Computed values

* gas-phase reaction GeCl3(StBu) → GeCl3(SH) + Me2C=CH2: ωB97M-V//PBE0-D3(BJ) (remark: not checked against measurements) reaction enthalpy ΔH<sub>r</sub> at T = 298 K 81.9 kJ mol⁻¹, reaction free energy at 298 K and 1 bar 25 kJ mol⁻¹, reaction free energy at 500 K and 1 bar -15 kJ mol⁻¹, reaction free energy at 700 K and 1 bar -55 kJ mol⁻¹
* gas-phase reaction HfCl4 → HfCl3 + Cl: RPBE//PBE0-D3(BJ) (remark: not checked against measurements) reaction enthalpy Δ<sub>r</sub>H at T = 298 K 473.9 kJ mol⁻¹
* the gas-phase silylation WF6 + SiHCl3 → W(SiCl3)F5 + HF: ωB97M-V//ωB97X-D3(BJ) (remark: not checked against measurements) enthalpy change of the reaction at 298 K 167.5 kJ mol⁻¹, ΔG<sub>r</sub> at 1 bar and 100 °C 166.8 kJ mol⁻¹, ΔG<sub>r</sub> at 1 bar and 200 °C 167.9 kJ mol⁻¹, ΔG<sub>r</sub> at 1 bar and 300 °C 169.0 kJ mol⁻¹, ΔG<sub>r</sub> at 1 bar and 400 °C 170.2 kJ mol⁻¹
* the gas-phase reaction cyclo[C(CH2CH3)CH2CH2CHCHCH] → cyclo[C(CH2CH3)CH2CHCHCHCH] + H: ωB97M(2)//PBE0-D3(BJ) (remark: not checked against measurements) reaction enthalpy Δ<sub>r</sub>H at T = 298 K 317.3 kJ mol⁻¹